Calculated properties

RPBE gives Cl diffusion along the Σ5 (001) twist grain boundary in fcc Rh (remark: the same calculation in r2SCAN missed its lab check; may depend on the cell's width) a segregation energy relative to the most stable site in bulk Rh (negative = favourable) of -1.38 eV.